Simulation summary

Cu2Ta (11-20) surface (P6/mmm, #191), 8.4 Å film
functional: vdW-DF3-opt1
work function: 5.2 eV

B3In2N5 (Cm, #8)
functional: PBE0
computed widest gap near the Fermi level: 2.034 eV
computed gap between filled and empty levels: 2.034 eV

AgAl2Ti (P4/mmm, #123), neutral Ti-on-Ag antisite (Ti_Ag), 32-atom cell
functional: PBEsol+DMFT
largest lasting moment of a d shell in the paramagnet: 0.616 μB
largest instantaneous moment of a d shell: 1.764 μB

Ag2Al (P4/nmm, #129)
functional: PET-OMat-S (machine-learned potential)
volume: 17 Å³/atom